Simulation summary

Calculations on an O atom (neighbours Zn at 2.00 Å (which has 4 O), In at 2.02 Å (5 O), In at 2.11 Å (6 O); 2.62 Å from the defect) at an O vacancy holding two H (charge 0; as two H on metals; the missing O was bonded to 2 In and 1 Ga; nearest metals Ga at 1.9 Å, In at 2.0 Å, In at 2.5 Å, Zn at 3.1 Å and Ga at 3.4 Å) in a-InGaZnO4 (cooling rate 3 K/ps) with r²SCAN (remark: not checked against measurements; a learned potential made the glass; with the core hole its sign may differ) yield an initial-state ΔBE(O 1s) vs. the O mean in the defect-free film of -0.47 eV and an O 1s binding energy shift without final-state effects, relative to the same atom in the absence of the defect of -0.35 eV.